DFT results

* Be$_{6}$Cu$_{2}$Pd [Imma]: r2SCAN+rVV10 net magnetic moment μ 0.00 μ_B/atom
* Ca$_{3}$CeNaO$_{13}$V$_{3}$ [P$\bar{1}$]: r2SCAN+U net magnetic moment μ 0.00 μ_B/atom
* B$_{2}$C$_{2}$Mg [Pmc2$_{1}$]: r2SCAN net magnetic moment μ 0.00 μ_B/atom
* Ba$_{6}$O$_{8}$Zr [Fm$\bar{3}$m]: r2SCAN net magnetic moment μ 0.00 μ_B/atom